Calculated properties

TaRu₃ (I4/mmm)
functional: DFT-r2SCAN
density: 13.81 g/cm³
mean distance to the nearest neighbour: 2.731 Å
lattice constant a: 3.862 Å
lattice constant c: 7.808 Å
mean distance from the Ta site to its 12 nearest neighbours: 2.741 Å

BaPdAlGa (R3m), lattice parameters set to BaPdZnGa values
functional: r2SCAN+SOC
density of states within about 0.2 eV of the Fermi level: 0.686 states/eV per atom
mean Fermi velocity: 3.831 10⁵ m/s

Mg₂Cd₄ZnTe₇ (R3m)
functional: DFT-r2SCAN
hole mass (harmonic mean over directions): 0.330 m_e

TaRu2Ag (I-4m2)
functional: MACE-MPA-0 (machine-learned potential)
bulk modulus: 215 GPa

ordered Mg₀.₅Hg₀.₅Te (I4̄2d)
functional: DFT-HSE06
calculated smallest direct gap: 1.576 eV
hole mass (harmonic mean over directions): 0.268 m_e
shear modulus (Hill average): 14.29 GPa
Young's modulus (Hill average): 38.15 GPa
elastic constant C11: 49.75 GPa
elastic constant C12: 32.50 GPa

Sn2SiN4 (P21/m)
functional: DFT (LDA)
volume: 14 Å³ per atom

HgTl2PbCl4 (C2/m), -3% biaxial strain in the (100) plane
functional: DFT-PBEsol
volume: 29 Å³ per atom

VNbP2 (Pmc21)
functional: DFT-PBEsol
remark: doubtful
electron-phonon coupling constant λ: 0.297
electrons' mean free path at 300 K: 5.017 nm

Nb3Ru (Fm-3m), at 5 GPa
functional: DFT-PBEsol
volume: 16 Å³ per atom

Ba₃Sr₃Se₂Te₄ (C2)
functional: DFT-PBEsol
static dielectric constant: 15

CdFeSn (P4/nmm)
functional: DFT (LDA)
net magnetic moment: 0.0 μB per atom

Mg₅ZnTe₆ (P3̄1m)
functional: DFT-PBEsol
energy of mixing from MgTe and ZnTe in the P63/mmc structure: 14.35 meV/atom